CuIn2AsTe2 [No. 119] by PBEsol => minimum optical phonon frequency ω_min at the Γ point (imaginary modes negative) 40.19 1/cm
La2Rh2Bi [No. 127] by PBEsol => minimum optical phonon frequency ω_min at the Γ point (imaginary modes negative) 45.69 1/cm
La3GaO [No. 123] by PBEsol => minimum optical phonon frequency ω_min at the Γ point (imaginary modes negative) 76.30 1/cm
Rh2CoCu2Al5 [No. 38] by MACE-MPA-0 (machine-learned potential) => minimum optical phonon frequency ω_min at the Γ point (imaginary modes negative) 49.95 1/cm